Relaxed structures from a DFT study of an O vacancy near the interface of orthorhombic Hf0.5Zr0.5O2(100) on amorphous Al2O3

They can include metastable forms and reference structures, such as a clean host or a free molecule. Learned potentials proposed many of the starting structures, and made any amorphous part.

A reaction's end (Al54HHf25O180Zr25, charge +1), relaxed in r2SCAN:
285
Lattice="11.3069 0 0 0.0483 11.343 0 0 0 24.4208" pbc="T T T"
O 6.195 1.59 0.091
O 7.1 3.966 0.06
O 3.617 8.187 0.104
O 7.503 8.705 0.105
O 4.479 10.775 0.082
O 1.392 3.408 0.169
O 4.682 4.48 0.213
O 8.612 6.129 0.153
O 10.068 10.091 0.371
O 8.94 2.176 0.458
O 11.119 6.456 0.509
O 1.796 10.989 0.522
Zr 6.413 11.091 0.928
Zr 4.134 6.388 1.041
Zr 1.903 1.645 1.138
Zr 8.856 4.268 1.142
Zr 11.088 8.329 1.219
Hf 1.068 5.072 1.409
Hf 9.858 0.627 1.536
Hf 5.533 3.043 1.452
Hf 7.535 7.227 1.494
Hf 3.24 9.738 1.45
O 3.779 1.824 1.802
O 8.159 10.953 1.957
O 10.643 4.034 2.057
O 1.536 8.602 2.056
O 5.914 6.185 2.224
O 9.429 7.933 2.41
O 0.398 1.148 2.492
O 2.785 5.648 2.52
O 5.076 10.221 2.463
O 7.299 3.421 2.562
O 6.057 1.222 2.699
O 3.852 8.009 2.731
O 1.62 3.405 2.784
O 8.357 5.684 2.79
O 10.565 10.285 2.849
O 0.36 6.41 3.095
O 7.082 8.551 3.103
O 2.631 10.953 3.113
O 9.376 1.773 3.202
O 4.865 3.948 3.212
Zr 4.338 0.656 3.712
Zr 8.791 9.675 3.697
Zr 11.13 2.906 3.775
Zr 2.099 7.441 3.779
Zr 6.576 5.143 3.856
Hf 7.542 1.86 4.065
Hf 3.058 4.1 4.104
Hf 9.866 6.391 4.065
Hf 5.313 8.671 4.079
Hf 0.792 10.913 4.087
O 3.16 2.036 4.625
O 0.93 8.876 4.64
O 7.701 11.132 4.619
O 9.982 4.357 4.655
O 5.433 6.631 4.703
O 0.134 1.293 5.13
O 2.398 5.839 5.125
O 9.2 8.115 5.087
O 4.676 10.406 5.119
O 6.923 3.55 5.19
O 5.785 1.326 5.367
O 1.291 3.569 5.406
O 8.072 5.855 5.391
O 3.54 8.144 5.386
O 10.352 10.389 5.427
O 8.831 2.043 5.824
O 4.333 4.312 5.84
O 11.113 6.586 5.807
O 6.607 8.868 5.811
O 2.076 11.097 5.838
Zr 1.938 1.806 6.4
Zr 8.729 4.104 6.406
Zr 4.213 6.385 6.402
Zr 10.997 8.648 6.39
Zr 6.494 10.923 6.378
Hf 9.971 0.636 6.712
Hf 5.481 2.899 6.736
Hf 0.95 5.166 6.714
Hf 7.745 7.446 6.713
Hf 3.249 9.716 6.738
O 3.776 1.738 7.298
O 10.565 4.009 7.301
O 6.057 6.298 7.287
O 1.53 8.599 7.294
O 8.308 10.837 7.298
O 0.442 1.129 7.744
O 2.715 5.68 7.71
O 7.242 3.435 7.775
O 9.503 7.974 7.76
O 5.037 10.222 7.803
O 6.141 1.173 8.026
O 1.597 3.411 8.049
O 8.431 5.693 8.008
O 3.903 7.965 8.025
O 10.641 10.22 8.031
O 9.381 1.791 8.481
O 4.882 4.023 8.498
O 0.351 6.314 8.453
O 7.152 8.542 8.485
O 2.676 10.821 8.511
Zr 4.385 0.604 9.036
Zr 11.085 2.902 9.039
Zr 6.603 5.194 9.028
Zr 2.112 7.396 9.004
Zr 8.837 9.743 9.064
Hf 9.86 6.428 9.344
Hf 0.812 10.835 9.29
Hf 7.575 1.897 9.397
Hf 3.075 4.034 9.357
Hf 5.365 8.611 9.419
O 3.179 1.991 9.922
O 5.404 6.588 9.943
O 0.909 8.813 9.914
O 10.056 4.413 10.008
O 7.714 11.202 9.964
O 2.403 5.744 10.232
O 0.15 1.212 10.309
O 6.995 3.625 10.365
O 9.269 8.151 10.419
O 4.725 10.362 10.519
O 8.037 5.944 10.579
O 5.723 1.385 10.707
O 1.285 3.491 10.715
O 3.494 8.09 10.688
O 10.34 10.443 10.655
O 8.873 2.091 11.139
O 6.727 8.904 11.085
O 11.079 6.644 11.21
O 2.058 10.917 11.209
O 4.334 4.267 11.256
Zr 1.885 1.574 11.507
Zr 11.053 8.733 11.622
Zr 8.598 4.225 11.668
Zr 4.083 6.314 11.661
Zr 6.519 10.911 11.703
Hf 0.772 5.059 11.884
Hf 10.017 0.731 12.048
Hf 7.835 7.456 11.985
Hf 3.4 9.594 12.122
Hf 5.328 2.773 12.231
O 8.479 10.773 12.641
O 3.42 1.932 12.75
O 10.422 4.141 12.673
O 2.301 5.971 12.716
O 1.43 8.594 12.838
O 0.395 1.645 12.911
O 7.097 3.427 12.985
O 8.28 5.766 13.125
O 6.166 0.966 13.203
O 9.599 8.178 13.182
O 5.194 9.903 13.211
O 10.955 10.393 13.296
O 3.774 7.722 13.399
O 9.441 1.964 13.869
Al 10.968 2.979 13.945
O 1.356 3.881 13.866
Al 5.519 7.591 13.888
O 7.251 8.089 13.947
O 2.855 10.452 13.914
Al 9.326 9.889 13.988
O 4.395 3.726 14.134
Al 2.065 7.159 14.07
Al 2.854 2.865 14.161
Al 7.932 2.71 14.344
Al 1.202 9.907 14.256
O 0.284 6.383 14.489
H 7.334 8.879 14.516
Al 6.481 0.263 14.786
Al 7.661 5.71 14.785
O 5.874 5.96 14.762
Al 10.139 7.36 14.767
Al 4.245 9.944 14.986
O 7.926 10.438 15.144
Al 4.424 5.073 15.223
O 2.746 5.786 15.322
O 1.645 8.415 15.325
O 8.121 4.109 15.423
Al 0.967 4.953 15.406
O 7.099 1.721 15.474
O 5.24 8.449 15.467
O 10.193 9.039 15.458
O 2.278 2.143 15.555
O 10.82 3.843 15.594
O 8.893 6.602 15.748
O 0.806 10.979 15.679
O 5.163 11.269 15.789
Al 1.648 0.931 16.538
O 3.278 9.953 16.518
Al 9.391 3.932 16.686
Al 11.107 9.957 16.682
Al 8.259 10.238 16.914
O 4.409 4.824 16.97
Al 6.078 8.101 17.007
Al 2.289 8.635 16.975
Al 7.357 1.933 17.172
O 1.176 5.221 17.228
O 9.098 2.28 17.325
O 7.831 8.589 17.291
O 6.632 6.407 17.393
O 9.835 10.851 17.45
Al 2.923 5.636 17.526
Al 4.376 11.012 17.477
O 7.314 0.221 17.691
Al 8.559 6.863 17.674
O 2.819 0.666 17.845
O 0.453 1.349 17.791
O 6.455 3.184 17.827
O 3.152 7.357 17.776
Al 5.93 4.808 17.897
O 0.816 9.173 17.875
O 5.345 9.402 17.922
O 9.026 5.066 17.989
O 10.346 7.174 18.24
Al 10.093 1.134 18.303
Al 0.211 5.857 18.585
O 5.095 0.312 18.977
Al 1.661 1.092 19.181
O 3.133 5.341 19.33
Al 0.072 8.326 19.325
Al 6.918 0.096 19.418
O 1.238 6.984 19.48
Al 5.024 9.206 19.614
O 5.873 4.908 19.66
O 7.991 6.803 19.694
O 10.223 2.144 19.806
O 1.697 2.848 19.752
O 10.868 4.755 19.792
Al 3.08 7.233 19.783
O 3.245 9.192 19.849
O 8.845 0.2 19.909
O 5.017 7.466 19.863
Al 9.057 5.134 19.961
O 0.545 11.188 19.992
O 9.841 8.904 20.135
O 6.847 1.615 20.332
O 4.471 2.822 20.336
O 8.122 3.708 20.314
Al 3.077 3.873 20.263
Al 6.321 6.431 20.33
O 6.45 10.02 20.334
Al 4.46 1.069 20.426
Al 0.111 3.225 20.426
O 2.784 0.536 20.497
Al 6.289 3.361 20.494
Al 8.621 1.994 20.627
Al 2.07 10.236 20.744
Al 10.269 10.591 20.656
O 0.838 8.931 20.975
Al 8.908 7.704 21.135
O 9.312 6.001 21.565
O 3.048 7.173 21.802
O 5.016 0.294 21.948
O 2.536 4.299 21.947
O 7.743 8.709 22.033
O 0.233 2.778 22.133
O 6.422 6.242 22.069
Al 6.335 10.3 22.089
O 6.251 3.498 22.296
O 8.753 2.054 22.39
O 0.466 6.353 22.436
Al 0.275 8.112 22.414
O 2.785 10.105 22.417
O 10.286 10.58 22.404
O 5.299 8.898 22.533
Al 2.128 5.906 22.64
Al 3.597 8.562 22.797
Al 1.808 2.989 22.926
O 9.868 7.995 22.902
Al 3.654 0.149 23.091
Al 6.584 7.777 23.099
Al 10.054 6.008 23.29
O 2.739 1.602 23.389
Al 7.328 2.477 23.425
Al 10.192 2.477 23.407
Al 6.048 4.969 23.399
Al 8.844 9.591 23.402
O 7.44 10.885 23.368
O 10.024 4.23 23.77
O 0.813 8.948 23.829
Al 0.242 10.69 23.816
O 11.136 1.109 24.234
O 5.913 6.684 24.323
O 2.406 5.843 24.371

A reaction's end (Al54HHf25O180Zr25, charge +1), relaxed in HSE06:
285
Lattice="11.3069 0 0 0.0483 11.343 0 0 0 24.4208" pbc="T T T"
O 6.215 1.596 0.1
O 7.115 3.966 0.054
O 3.62 8.177 0.113
O 7.522 8.689 0.108
O 4.489 10.777 0.092
O 1.389 3.398 0.175
O 4.705 4.495 0.234
O 8.63 6.114 0.17
O 10.073 10.08 0.383
O 8.984 2.191 0.486
O 11.139 6.467 0.517
O 1.816 10.993 0.514
Zr 6.419 11.104 0.938
Zr 4.149 6.384 1.05
Zr 1.918 1.641 1.131
Zr 8.872 4.255 1.144
Zr 11.104 8.324 1.223
Hf 1.078 5.071 1.414
Hf 9.873 0.623 1.543
Hf 5.545 3.042 1.462
Hf 7.557 7.22 1.501
Hf 3.251 9.733 1.457
O 3.783 1.83 1.811
O 8.161 10.966 1.965
O 10.649 4.059 2.082
O 1.541 8.613 2.071
O 5.929 6.203 2.243
O 9.454 7.931 2.417
O 0.419 1.15 2.485
O 2.799 5.652 2.517
O 5.091 10.22 2.463
O 7.311 3.419 2.561
O 6.059 1.224 2.711
O 3.86 8.009 2.739
O 1.629 3.409 2.792
O 8.37 5.677 2.799
O 10.566 10.294 2.864
O 0.385 6.421 3.1
O 7.109 8.558 3.106
O 2.654 10.957 3.113
O 9.403 1.782 3.208
O 4.888 3.963 3.213
Zr 4.354 0.637 3.718
Zr 8.805 9.662 3.7
Zr 11.151 2.897 3.773
Zr 2.117 7.431 3.78
Zr 6.597 5.133 3.855
Hf 7.566 1.846 4.07
Hf 3.081 4.088 4.108
Hf 9.89 6.374 4.071
Hf 5.338 8.65 4.083
Hf 0.812 10.901 4.09
O 3.208 2.03 4.639
O 7.745 11.122 4.637
O 10.032 4.35 4.677
O 5.476 6.623 4.722
O 0.97 8.87 4.655
O 0.17 1.286 5.121
O 2.43 5.829 5.115
O 9.234 8.108 5.09
O 4.711 10.392 5.116
O 6.954 3.538 5.179
O 5.823 1.3 5.383
O 1.33 3.548 5.415
O 8.106 5.837 5.392
O 3.573 8.124 5.388
O 10.392 10.376 5.435
O 8.866 2.041 5.823
O 4.37 4.308 5.842
O 11.147 6.585 5.813
O 6.646 8.866 5.811
O 2.117 11.098 5.831
Zr 1.97 1.786 6.397
Zr 8.757 4.086 6.406
Zr 4.239 6.364 6.401
Zr 11.026 8.637 6.388
Zr 6.524 10.901 6.385
Hf 9.998 0.625 6.709
Hf 5.509 2.878 6.74
Hf 0.969 5.146 6.713
Hf 7.775 7.427 6.717
Hf 3.277 9.7 6.735
O 3.792 1.744 7.329
O 10.585 3.999 7.323
O 6.082 6.297 7.301
O 1.553 8.597 7.304
O 8.331 10.842 7.323
O 0.468 1.122 7.726
O 2.731 5.674 7.69
O 7.269 3.419 7.752
O 9.542 7.96 7.766
O 5.061 10.21 7.795
O 6.154 1.153 8.048
O 8.464 5.673 7.997
O 3.922 7.946 8.015
O 10.674 10.208 8.019
O 1.621 3.391 8.06
O 9.42 1.77 8.489
O 4.919 4.01 8.497
O 0.401 6.294 8.462
O 7.197 8.531 8.482
O 2.711 10.822 8.499
Zr 4.408 0.577 9.048
Zr 11.121 2.864 9.043
Zr 6.648 5.16 9.011
Zr 2.135 7.388 8.987
Zr 8.888 9.723 9.052
Hf 3.116 3.98 9.349
Hf 9.904 6.389 9.35
Hf 0.846 10.819 9.287
Hf 7.622 1.826 9.42
Hf 5.405 8.564 9.408
O 0.959 8.812 9.923
O 3.235 1.972 9.972
O 10.118 4.374 10.043
O 5.447 6.543 9.95
O 7.722 11.13 9.997
O 2.538 5.734 10.214
O 0.228 1.194 10.289
O 7.074 3.584 10.316
O 9.319 8.128 10.423
O 8.087 5.892 10.547
O 4.769 10.322 10.513
O 10.335 10.436 10.625
O 5.764 1.339 10.734
O 1.329 3.489 10.727
O 3.537 8.056 10.655
O 6.726 8.82 11.085
O 8.906 2.005 11.17
O 11.127 6.617 11.185
O 2.138 10.925 11.194
O 4.407 4.24 11.269
Zr 1.878 1.558 11.53
Zr 8.607 4.143 11.645
Zr 4.041 6.248 11.608
Zr 11.095 8.758 11.641
Zr 6.526 10.838 11.712
Hf 0.724 5.014 11.907
Hf 7.957 7.434 11.943
Hf 3.394 9.535 12.1
Hf 10.014 0.6 12.182
Hf 5.303 2.692 12.26
H 5.962 6.849 12.35
O 10.398 4.117 12.711
O 2.298 5.919 12.687
O 8.447 10.656 12.713
O 3.394 1.958 12.794
O 1.544 8.522 12.782
O 0.38 1.644 12.92
O 7.097 3.338 12.959
O 8.229 5.708 13.065
O 9.678 8.074 13.119
O 11.146 10.336 13.099
O 6.072 0.862 13.221
O 5.203 9.735 13.204
O 3.889 7.592 13.335
O 7.374 8.229 13.795
O 9.432 1.935 13.925
O 1.341 3.875 13.903
Al 5.622 7.861 13.9
O 2.885 10.416 13.9
Al 10.958 2.957 13.976
Al 2.103 7.131 14.032
Al 8.663 9.493 14.088
Al 2.859 2.897 14.209
O 4.393 3.778 14.155
Al 1.213 9.903 14.202
Al 7.931 2.715 14.365
O 0.3 6.369 14.466
Al 7.663 5.741 14.739
O 5.9 6.09 14.672
Al 10.178 7.355 14.744
Al 6.388 0.316 14.858
Al 4.193 9.96 15.047
Al 4.455 5.186 15.175
O 2.745 5.818 15.307
O 1.623 8.41 15.271
O 7.746 10.511 15.265
O 8.098 4.139 15.404
Al 0.952 4.959 15.407
O 10.036 9.052 15.38
O 7.006 1.796 15.486
O 5.23 8.511 15.506
O 2.264 2.113 15.561
O 10.799 3.856 15.607
O 0.771 10.963 15.633
O 8.899 6.613 15.708
O 5.047 11.329 15.822
Al 1.613 0.903 16.534
O 3.218 9.95 16.553
Al 10.996 9.97 16.585
Al 9.36 3.961 16.676
O 4.434 4.918 16.929
Al 6.09 8.143 17.02
Al 2.201 8.635 16.951
Al 8.181 10.289 16.968
Al 7.314 1.982 17.187
O 1.171 5.245 17.215
O 9.059 2.309 17.313
O 7.83 8.614 17.327
O 6.634 6.444 17.384
O 9.781 10.882 17.427
Al 2.92 5.667 17.499
Al 4.316 11.019 17.516
O 7.264 0.287 17.74
Al 8.543 6.875 17.668
O 0.417 1.341 17.78
O 3.096 7.387 17.767
O 0.701 9.163 17.795
O 2.768 0.661 17.863
O 6.419 3.222 17.864
Al 5.922 4.855 17.902
O 5.335 9.434 17.934
O 8.979 5.08 17.979
O 10.317 7.156 18.248
Al 10.056 1.153 18.283
Al 0.208 5.864 18.586
O 5.04 0.308 19.021
Al 1.612 1.093 19.186
O 3.105 5.351 19.305
Al 11.338 8.342 19.3
Al 6.871 0.125 19.458
O 1.211 7.012 19.471
Al 4.999 9.232 19.623
O 1.665 2.854 19.745
O 5.846 4.941 19.666
O 7.97 6.807 19.711
O 10.193 2.148 19.798
O 10.845 4.755 19.772
Al 3.052 7.256 19.767
O 3.219 9.208 19.847
O 8.809 0.209 19.936
O 4.994 7.489 19.858
Al 9.034 5.149 19.954
O 0.513 11.181 19.988
O 9.818 8.907 20.135
O 4.439 2.837 20.341
O 8.101 3.72 20.314
Al 3.044 3.886 20.25
Al 6.298 6.457 20.345
O 6.817 1.639 20.362
Al 0.082 3.228 20.423
O 6.421 10.036 20.36
O 2.733 0.55 20.519
Al 4.408 1.084 20.457
Al 6.262 3.385 20.484
Al 8.597 2.006 20.636
Al 10.24 10.591 20.661
Al 2.044 10.24 20.753
O 0.812 8.94 20.97
Al 8.897 7.702 21.144
O 9.312 6.001 21.564
O 3.03 7.178 21.802
O 2.504 4.301 21.939
O 4.982 0.302 21.968
O 7.735 8.711 22.039
O 0.212 2.776 22.13
O 6.406 6.26 22.081
Al 6.304 10.308 22.113
O 6.226 3.526 22.293
O 8.732 2.071 22.405
O 0.462 6.359 22.446
Al 0.263 8.116 22.411
O 2.774 10.097 22.421
O 10.266 10.569 22.411
O 5.289 8.895 22.55
Al 2.123 5.909 22.647
Al 3.587 8.555 22.805
Al 1.786 2.987 22.925
O 9.86 7.989 22.9
Al 3.626 0.139 23.116
Al 6.585 7.785 23.113
Al 10.055 6.008 23.293
O 2.727 1.608 23.398
Al 7.29 2.502 23.397
Al 10.182 2.477 23.421
Al 6.056 4.986 23.413
Al 8.836 9.582 23.407
O 7.416 10.871 23.392
O 10.036 4.233 23.783
O 0.803 8.946 23.831
Al 0.232 10.681 23.817
O 11.136 1.096 24.228
O 5.928 6.686 24.34
O 2.427 5.832 24.373

A reaction's end (Al54HHf25O180Zr25, charge +1), relaxed in HSE06:
285
Lattice="11.3069 0 0 0.0483 11.343 0 0 0 24.4208" pbc="T T T"
O 6.209 1.599 0.11
O 7.106 3.977 0.085
O 3.616 8.182 0.114
O 7.526 8.685 0.094
O 4.483 10.777 0.087
O 1.388 3.402 0.182
O 4.696 4.501 0.236
O 8.624 6.119 0.166
O 10.068 10.082 0.379
O 8.945 2.194 0.459
O 11.131 6.471 0.511
O 1.806 10.999 0.511
Zr 6.406 11.114 0.949
Zr 1.912 1.644 1.14
Zr 4.144 6.391 1.055
Zr 8.867 4.269 1.151
Zr 11.098 8.326 1.226
Hf 1.073 5.077 1.419
Hf 9.861 0.628 1.544
Hf 5.538 3.049 1.47
Hf 7.55 7.229 1.503
Hf 3.243 9.74 1.46
O 3.777 1.836 1.81
O 8.153 10.969 1.956
O 10.645 4.054 2.072
O 1.533 8.619 2.07
O 5.922 6.212 2.244
O 9.446 7.939 2.415
O 0.408 1.157 2.484
O 2.793 5.658 2.521
O 5.08 10.229 2.461
O 7.305 3.427 2.573
O 6.051 1.23 2.712
O 3.85 8.017 2.74
O 1.62 3.417 2.794
O 8.363 5.686 2.794
O 10.554 10.306 2.858
O 0.376 6.427 3.093
O 7.099 8.568 3.099
O 2.643 10.969 3.106
O 9.391 1.79 3.197
O 4.88 3.971 3.216
Zr 4.345 0.644 3.723
Zr 8.797 9.669 3.704
Zr 11.143 2.903 3.775
Zr 2.109 7.438 3.784
Zr 6.59 5.141 3.859
Hf 7.557 1.857 4.076
Hf 3.071 4.096 4.113
Hf 9.882 6.382 4.074
Hf 5.33 8.657 4.087
Hf 0.802 10.908 4.09
O 3.195 2.038 4.632
O 0.96 8.876 4.65
O 7.735 11.131 4.629
O 10.016 4.356 4.666
O 5.468 6.629 4.725
O 0.157 1.292 5.118
O 2.419 5.838 5.123
O 9.222 8.114 5.085
O 4.7 10.399 5.111
O 6.941 3.55 5.19
O 5.814 1.311 5.378
O 1.32 3.556 5.411
O 8.097 5.844 5.388
O 3.566 8.13 5.391
O 10.383 10.379 5.429
O 8.855 2.05 5.816
O 4.356 4.316 5.844
O 11.138 6.589 5.804
O 6.636 8.873 5.803
O 2.106 11.104 5.825
Zr 1.961 1.795 6.398
Zr 8.749 4.096 6.407
Zr 4.23 6.373 6.41
Zr 11.016 8.64 6.39
Zr 6.513 10.91 6.382
Hf 9.985 0.628 6.706
Hf 5.499 2.889 6.744
Hf 0.964 5.154 6.718
Hf 7.76 7.433 6.718
Hf 3.259 9.705 6.74
O 3.788 1.744 7.307
O 10.581 4.003 7.305
O 6.068 6.302 7.306
O 1.539 8.604 7.303
O 8.32 10.845 7.308
O 0.459 1.126 7.721
O 2.73 5.676 7.706
O 7.266 3.425 7.765
O 9.527 7.965 7.756
O 5.049 10.217 7.789
O 6.147 1.163 8.034
O 8.448 5.683 7.991
O 3.905 7.954 8.028
O 10.657 10.211 8.012
O 1.617 3.402 8.053
O 0.383 6.305 8.449
O 9.413 1.777 8.472
O 4.911 4.023 8.497
O 7.178 8.543 8.47
O 2.697 10.832 8.495
Zr 4.396 0.591 9.034
Zr 11.117 2.868 9.03
Zr 6.638 5.168 9.024
Zr 2.123 7.383 9.009
Zr 8.871 9.72 9.052
Hf 9.886 6.398 9.349
Hf 0.829 10.817 9.282
Hf 7.615 1.847 9.403
Hf 3.104 4.026 9.36
Hf 5.391 8.588 9.413
O 3.232 1.994 9.941
O 0.95 8.815 9.925
O 10.088 4.367 9.999
O 5.465 6.572 9.967
O 7.723 11.158 9.969
O 2.475 5.746 10.239
O 0.208 1.199 10.287
O 7.033 3.581 10.346
O 9.287 8.125 10.409
O 8.08 5.874 10.543
O 4.746 10.348 10.508
O 10.327 10.432 10.611
O 5.76 1.351 10.711
O 1.32 3.493 10.712
O 3.542 8.066 10.677
O 6.729 8.881 11.065
O 8.902 2.018 11.152
O 11.126 6.615 11.173
O 2.105 10.934 11.179
O 4.393 4.274 11.267
Zr 1.89 1.577 11.496
Zr 8.646 4.137 11.62
Zr 11.051 8.749 11.634
Zr 4.127 6.311 11.676
Zr 6.541 10.88 11.684
Hf 0.798 5.054 11.891
Hf 7.855 7.41 11.957
Hf 3.359 9.569 12.084
Hf 10.039 0.612 12.155
Hf 5.347 2.74 12.208
O 3.431 1.948 12.741
O 10.45 4.113 12.671
O 2.354 5.942 12.72
O 8.456 10.69 12.685
O 1.494 8.544 12.784
O 0.426 1.636 12.913
O 7.127 3.369 12.975
O 8.303 5.698 13.048
O 9.677 8.069 13.121
O 11.102 10.345 13.112
O 6.127 0.908 13.205
O 5.199 9.817 13.195
O 3.819 7.721 13.381
Al 5.626 8.029 13.702
O 7.399 8.289 13.798
O 9.476 1.911 13.886
Al 10.995 2.957 13.942
O 1.379 3.875 13.88
O 2.866 10.429 13.899
Al 2.1 7.165 14.033
O 4.395 3.751 14.132
Al 8.71 9.522 14.052
Al 2.866 2.851 14.16
Al 1.191 9.912 14.191
Al 7.963 2.647 14.33
O 0.312 6.361 14.47
Al 7.828 5.604 14.698
Al 10.192 7.362 14.732
Al 6.399 0.306 14.832
O 6.051 5.819 15.046
Al 4.189 9.939 15.023
Al 4.399 5.067 15.228
O 7.781 10.524 15.25
O 2.756 5.808 15.333
O 1.598 8.419 15.284
O 8.238 4.045 15.381
Al 0.983 4.949 15.396
O 5.272 8.46 15.441
O 10.048 9.044 15.394
O 7.027 1.778 15.481
O 2.293 2.103 15.543
O 10.867 3.812 15.607
O 0.773 10.969 15.634
O 8.917 6.59 15.705
O 5.061 11.303 15.798
H 6.211 6.133 16.022
Al 1.603 0.918 16.522
O 3.246 9.921 16.543
Al 11.02 9.957 16.587
Al 9.438 3.9 16.694
Al 8.213 10.279 16.945
O 4.382 4.845 16.984
Al 6.092 8.204 16.996
Al 2.21 8.628 16.952
Al 7.342 1.966 17.176
O 1.163 5.242 17.223
O 9.084 2.275 17.345
O 7.835 8.595 17.312
O 6.543 6.444 17.367
O 9.804 10.854 17.442
Al 2.897 5.663 17.53
Al 4.32 11.028 17.493
O 7.28 0.267 17.726
Al 8.586 6.872 17.658
O 2.765 0.652 17.842
O 0.419 1.349 17.783
O 6.441 3.215 17.83
O 3.103 7.38 17.775
O 0.723 9.164 17.807
O 5.335 9.45 17.932
Al 5.87 4.804 17.954
O 8.999 5.071 17.954
O 10.328 7.163 18.244
Al 10.067 1.113 18.326
Al 0.207 5.866 18.59
O 5.047 0.338 18.994
Al 1.62 1.095 19.174
O 3.109 5.356 19.333
Al 0.043 8.348 19.304
Al 6.869 0.13 19.438
O 1.214 7.01 19.476
Al 5.003 9.224 19.624
O 1.68 2.857 19.748
O 5.849 4.924 19.698
O 7.968 6.792 19.678
O 10.212 2.151 19.816
O 10.847 4.754 19.772
Al 3.054 7.256 19.785
O 8.836 0.216 19.909
O 5.006 7.482 19.857
O 3.227 9.203 19.851
Al 9.038 5.143 19.95
O 0.515 11.183 19.979
O 9.82 8.906 20.128
O 8.105 3.718 20.311
Al 3.053 3.885 20.271
O 6.417 10.048 20.349
Al 4.414 1.082 20.448
O 6.831 1.632 20.36
O 4.451 2.838 20.363
Al 0.097 3.233 20.43
Al 6.306 6.453 20.355
O 2.74 0.547 20.5
Al 6.277 3.372 20.536
Al 8.611 2.006 20.635
Al 2.049 10.243 20.749
Al 10.249 10.588 20.661
O 0.813 8.946 20.969
Al 8.901 7.706 21.141
O 9.306 6.005 21.553
O 3.029 7.184 21.805
O 4.979 0.301 21.959
O 2.511 4.308 21.951
O 7.729 8.711 22.023
O 0.225 2.789 22.137
O 6.416 6.255 22.087
Al 6.304 10.312 22.108
O 6.257 3.515 22.327
O 8.747 2.068 22.398
O 0.459 6.363 22.441
Al 0.261 8.12 22.411
O 2.773 10.104 22.418
O 10.268 10.573 22.408
O 5.289 8.896 22.541
Al 2.12 5.917 22.654
Al 3.587 8.564 22.809
Al 1.794 2.996 22.937
O 9.855 7.993 22.887
Al 3.627 0.145 23.114
Al 6.585 7.787 23.111
Al 10.05 6.012 23.293
O 2.728 1.611 23.397
Al 10.189 2.485 23.415
Al 6.058 4.985 23.429
Al 8.831 9.587 23.405
O 7.414 10.873 23.386
Al 7.34 2.494 23.451
O 10.026 4.237 23.779
O 0.798 8.95 23.83
Al 0.228 10.687 23.822
O 11.123 1.104 24.233
O 5.92 6.692 24.339
O 2.419 5.84 24.378
